diamond:N (Fd-3m host, 3.12% N occupancy of the C sites, 5.5×10²¹ dopants per cm³), periodic array of neutral dopants, at the undoped r2SCAN lattice, site symmetry 3m, no spin-orbit coupling by TASK on r2SCAN geometries (remark: not checked against measurements) => energy shift of the top of the valence band on doping, with the cores of the host atoms lined up -0.103 eV, fraction of spectral weight preserved at the valence band edge 94 %, N character of the VBM 6.5 %, energy of the minority-spin valence band edge relative to the majority-spin edge 0.094 eV
Ge (Fd-3m) with Mg on 0.781% of the Ge sites (3.4×10²⁰ cm⁻³), periodic array of neutral dopants, at the undoped r2SCAN lattice, no spin-orbit coupling, conduction band edge taken at L by TASK on r2SCAN geometries (remark: not checked against measurements) => energy shift of the top of the valence band on doping, with the cores of the host atoms lined up 0.150 eV, fraction of spectral weight preserved at the valence band edge 83 %, Mg character of the VBM 1.0 %, EC(doped) − EC(undoped) with the host cores aligned 0.040 eV, spectral weight retained by the conduction band edge 95 %, Mg character of the CBM 0.0 %
Ge-doped InGaZnO4 (R3m, 4% of Zn sites, 4.9×10²⁰ cm⁻³), crystal with Ga and Zn in separate layers, periodic array of neutral dopants, at the undoped r2SCAN lattice, no spin-orbit coupling by r2SCAN meta-GGA (remark: not checked against measurements) => energy shift of the top of the valence band on doping, with the cores of the host atoms lined up -0.021 eV, fraction of spectral weight preserved at the valence band edge 85 %, Ge character of the VBM 0.0 %, EC(doped) − EC(undoped) with the host cores aligned -0.074 eV, spectral weight retained by the conduction band edge 98 %, Ge character of the CBM 0.8 %
Cd-doped AlAs (F-43m, 6.8×10²⁰ cm⁻³, 3.12% of Al sites substituted), periodic array of neutral dopants, at the undoped r2SCAN lattice, no spin-orbit coupling by HSE06 on r2SCAN geometries (remark: not checked against measurements) => energy shift of the top of the valence band on doping, with the cores of the host atoms lined up 0.160 eV, fraction of spectral weight preserved at the valence band edge 83 %, Cd character of the VBM 4.9 %, EC(doped) − EC(undoped) with the host cores aligned 0.054 eV, spectral weight retained by the conduction band edge 98 %, Cd character of the CBM 1.3 %
AlN in the P63mc structure containing 6.7×10²⁰ selenium impurities per cubic centimeter on 1.39% of the nitrogen lattice positions, periodic array of neutral dopants, at the undoped r2SCAN lattice, site symmetry m, no spin-orbit coupling by TASK on r2SCAN geometries (remark: not checked against measurements) => energy shift of the top of the valence band on doping, with the cores of the host atoms lined up 0.019 eV, fraction of spectral weight preserved at the valence band edge 77 %, Se character of the VBM 7.3 %, energy of the minority-spin valence band edge relative to the majority-spin edge 0.012 eV, EC(doped) − EC(undoped) with the host cores aligned 0.002 eV, spectral weight retained by the conduction band edge 86 %
InGaZnO4 (R3m) with As on 11.1% of the Zn sites (1.4×10²¹ cm⁻³), crystal with Ga and Zn in separate layers, periodic array of neutral dopants, at the undoped r2SCAN lattice, site symmetry 1, no spin-orbit coupling by TASK on r2SCAN geometries (remark: not checked against measurements; another form is close in energy, and other methods may prefer it) => energy shift of the top of the valence band on doping, with the cores of the host atoms lined up 0.016 eV, fraction of spectral weight preserved at the valence band edge 53 %, As character of the VBM 0.3 %, EC(doped) − EC(undoped) with the host cores aligned 0.132 eV, spectral weight retained by the conduction band edge 84 %, As character of the CBM 3.8 %
α-phase Ga2O3 (space group R-3c) with 6.25% of the Ga atoms replaced by Al (2.6×10²¹ cm⁻³), periodic array of neutral dopants, at the undoped r2SCAN lattice, no spin-orbit coupling by TASK on r2SCAN geometries (remark: not checked against measurements) => energy shift of the top of the valence band on doping, with the cores of the host atoms lined up 0.015 eV, fraction of spectral weight preserved at the valence band edge 98 %, Al character of the VBM 0.1 %, EC(doped) − EC(undoped) with the host cores aligned 0.088 eV, spectral weight retained by the conduction band edge 99 %, Al character of the CBM 1.1 %
3C polytype of SiC (F-43m) with selenium substituting for 3.12% of the carbon at a dopant density of 1.5×10²¹ cm⁻³, periodic array of neutral dopants, at the undoped r2SCAN lattice, no spin-orbit coupling by TASK on r2SCAN geometries (remark: not checked against measurements) => energy shift of the top of the valence band on doping, with the cores of the host atoms lined up -0.088 eV, fraction of spectral weight preserved at the valence band edge 99 %, Se character of the VBM 3.0 %, EC(doped) − EC(undoped) with the host cores aligned -0.249 eV, spectral weight retained by the conduction band edge 99 %, Se character of the CBM 2.8 %
α-Ga2O3 (R-3c) with Cl on 4.17% of the O sites (2.6×10²¹ cm⁻³), periodic array of neutral dopants, at the undoped r2SCAN lattice, no spin-orbit coupling by LAK on r2SCAN geometries (remark: not checked against measurements) => energy shift of the top of the valence band on doping, with the cores of the host atoms lined up -0.036 eV, fraction of spectral weight preserved at the valence band edge 93 %, Cl character of the VBM 2.7 %, EC(doped) − EC(undoped) with the host cores aligned 0.033 eV, spectral weight retained by the conduction band edge 97 %, Cl character of the CBM 1.7 %
hexagonal 2H-MoS2 (P63/mmc) with Mo sites 4.17% occupied by Fe (7.7×10²⁰ dopants/cm³), bulk layered crystal, periodic array of neutral dopants, at the undoped r2SCAN+rVV10 lattice, site symmetry mm2, no spin-orbit coupling by TASK on r2SCAN+rVV10 geometries (remark: not checked against measurements; another form is close in energy, and other methods may prefer it) => energy shift of the top of the valence band on doping, with the cores of the host atoms lined up 0.016 eV, fraction of spectral weight preserved at the valence band edge 65 %, Fe character of the VBM 6.8 %, energy of the minority-spin valence band edge relative to the majority-spin edge -0.058 eV, EC(doped) − EC(undoped) with the host cores aligned 0.004 eV, spectral weight retained by the conduction band edge 80 %
Zn2SnO4 (P4122) containing 7.7×10²⁰ cm⁻³ substitutional Ga on Zn sites (3.12% site fraction), periodic array of neutral dopants, site beside 6 O, at the undoped r2SCAN lattice, site symmetry 2, no spin-orbit coupling by LAK on r2SCAN geometries (remark: not checked against measurements; another form is close in energy, and other methods may prefer it) => energy shift of the top of the valence band on doping, with the cores of the host atoms lined up -0.021 eV, fraction of spectral weight preserved at the valence band edge 92 %, Ga character of the VBM 0.0 %, EC(doped) − EC(undoped) with the host cores aligned -0.069 eV, spectral weight retained by the conduction band edge 99 %, Ga character of the CBM 1.4 %
bulk BAs (F-43m) in which Mg substitutes for 6.25% of the B (N_Mg = 2.3×10²¹ cm⁻³), periodic array of neutral dopants, at the undoped r2SCAN lattice, no spin-orbit coupling by HSE06 on r2SCAN geometries (remark: not checked against measurements) => energy shift of the top of the valence band on doping, with the cores of the host atoms lined up 0.492 eV, fraction of spectral weight preserved at the valence band edge 76 %, Mg character of the VBM 2.7 %, EC(doped) − EC(undoped) with the host cores aligned 0.144 eV, spectral weight retained by the conduction band edge 91 %, Mg character of the CBM 1.6 %